Simulation summary

crystal  symmetry  case  method  remark  result
InGa2As3  I-4m2  (100) surface, 10.4 Å film  r²SCAN  -  surface energy σ 0.65 J/m^2
Sb1 Se4 V1  P2/m  free-standing 2D crystal, 1L  PBE+D3(BJ)  -  DOS near EF (about ±0.2 eV) 0.622 states/eV per atom
Mo1 Re2 Se4  P1  substitutional Ru impurity at the Re site (Ru(Re)) (site 2 of 4), on 1 of 8 sublattice sites  GGA-PBEsol  -  substitution energy E_sub 0.69 eV
WSSe  R3m  sheet, 3 layers  r²SCAN  doubtful  electron affinity 5.19 eV
Ga2 In2 S1 Se3  Cm  -  PET-OMAD-S+D3(BJ) (machine-learned potential)  without LO-TO splitting  top zone-centre optical mode 298 cm⁻¹
B1 rubidium fluoride  -  (001) facet, d_slab = 14.4 Å  AM05  -  ionisation energy 5.35 eV
vanadium(III) chloride (VCl3)  R-3  free-standing 2D crystal, 2 monolayers  r²SCAN+rVV10  -  largest atomic spin magnetic moment 1.849 μ_B
Hf1 O5 W1  Pmma  -  GGA-PBEsol  -  atomic volume 12.5 A^3/atom
lutetium scandate (LuScO3)  P3m1  -  LDA  -  lattice constant a 3.428 angstrom; lattice parameter c 5.506 angstrom
GaAl5P4Sb2  P1  -  r²SCAN  -  lattice constant a 4.018 angstrom; b-axis lattice constant 6.630 angstrom; lattice parameter c 10.64 angstrom
Al6 As2 P1 Sb3  Pm  neutral As vacancy (V(As)) (site 1 of 2), vs. pure elements, 48 atoms/cell  GGA-PBEsol  -  formation enthalpy 3.44 eV
cadmium selenide (CdSe)  Fm-3m  -  GGA-PBE  doubtful  DOS near EF (about ±0.4 eV) 0.174 states/eV per atom
ε-Cu3Sn  Pmmn  (100) facet, d_slab = 8.5 Å  r²SCAN  -  mean nearest-neighbour distance 2.601 angstrom; slab thickness between the outermost nuclei 6.836 angstrom; minimum distance between any two atoms 2.552 angstrom
O5 Ti1 W1  Pmn2_1  (100) facet, d_slab = 3.8 Å  r²SCAN  -  theoretical Eg 3.08 eV
Mn1 Pd1 Te2  P-3m1  (11-20) facet, d_slab = 6.2 Å  MACE-MPA-0 (machine-learned potential)  -  surface energy σ 0.35 J/m^2
antimony arsenide (SbAs)  R3m  (11-20) facet, d_slab = 10.1 Å  r²SCAN+D4  -  theoretical direct band gap 0.263 eV